Simulation summary

Crystal & Space group & Theory & Remark & E$_{f}$ [eV/atom] & experimental value \\
\hline
Sc2S3 & C2/m & HSE & - & -2.12 & Sc2S3 (Fddd): formation enthalpy -1171.5 kJ/mol (298 K) \\
Li$_{2}$BeZnSb$_{2}$ & P$\bar{4}$m2 & SOGGA & - & -0.20 & - \\
Sn2GeSi5 & P-42m & rev-vdW-DF2 & doubtful: it includes the strain energy of another functional's geometry & 0.14 & - \\
PbAl$_{2}$ZrO$_{6}$ & P$\bar{3}$m1 & HSE & doubtful: it includes the strain energy of another functional's geometry & -2.62 & - \\